r²SCAN+rVV10 run on RbCs2Sb2Cl9 (P-3m1) finished: gap slope with pressure = -84.7 meV/GPa, calculated gap slope with log volume = 1.34 eV, calculated least direct gap slope with log volume = 2.05 eV, hydrostatic bulk modulus = 15.8 GPa